First-principles data

[r²SCAN] Sc4Pt2AuAg (R-3m): atomic volume = 18.6 Å^3/atom
[HSE] SnGa₃Ni₄Sr₂ (No. 21): density of states N(E) averaged over approximately EF ± 0.4 eV = 0.418 states/eV per atom
[SevenNet-l3i5 (machine-learned potential)] FeSc₂C₂ (No. 12): ΔEf = -0.47 eV/atom
[LDA+U] NiTi2O5 (Cmcm), (001) surface, 4.9 Å film: electron affinity (EA) = 2.83 eV
[r²SCAN] Y₆PSe₃S₂ (0 1 0) surface (No. 12), 5.9 Å film (remark: doubtful): density of states N(E) averaged over approximately EF ± 0.2 eV = 0.500 states/eV per atom
[r²SCAN] VTi₄N₄ (0 0 1) surface (No. 87), 8.4 Å film: density of states N(E) averaged over approximately EF ± 0.2 eV = 0.470 states/eV per atom
[HSE06+D3] NaTaOCl4 (C2/m), sheet, 2 layers (remark: doubtful: two programs disagree under rev-vdW-DF2): hole conductivity effective mass (directional harmonic mean) = 2.856 m_0
[HSE] Ag₂BeSiSe₄ (No. 82): calculated widest gap in the density of states around EF = 2.444 eV, calculated HOMO-LUMO energy gap ΔEHL = 2.444 eV
[r2SCAN+D3(BJ)] WTaS₃Se (No. 8), substitutional Sb impurity at the Ta site, 16.7% Sb: a = 12.57 Å, b-axis length = 3.296 Å, unit-cell edge length c = 5.749 Å, ⟨d⟩ from the doped site to its 6 NNs = 2.612 Å, volumetric strain based on volume per atom = 1.786 %
[r2SCAN+D4] Ga₃InN₂As₂ (No. 156), neutral missing As atom (next to 1 Ga and 3 In), 32-atom cell (remark: doubtful): total magnetic moment per cell = 0.111 μB, largest atomic spin magnetic moment = 0.016 μB
[r²SCAN] Cu3Au-type InNi₃, substitutional Fe impurity at the In site, 1 in 8: density of states N(E) averaged over approximately EF ± 0.4 eV = 0.698 states/eV per atom, spin polarization near the Fermi level = -50.17 %, total magnetic moment per cell = 11.75 μB, largest atomic spin magnetic moment = 3.277 μB
[HSE] Rh₂ScSi (1 0 0) surface (No. 139), 8.2 Å film: calculated Eg = 0.00 eV
[r2SCAN-L] VN (No. 109), substitutional Mn impurity at the vanadium site, 1 in 18 (remark: doubtful: it includes the strain energy of another functional's geometry): substitution energy = 2.24 eV
[HISS] Ga₄Rh₅Ti (No. 123): density of states N(E) averaged over approximately EF ± 0.2 eV = 0.174 states/eV per atom
[r²SCAN] SnTi₃ (0 1 0) surface (No. 63), 15.6 Å film: density of states N(E) averaged over approximately EF ± 0.2 eV = 1.091 states/eV per atom
[GGA-PBEsol] AuPd₂Sc₃Mg₃ (No. 189): lowest optical phonon frequency at Γ (imaginary shown as negative) = 77.89 1/cm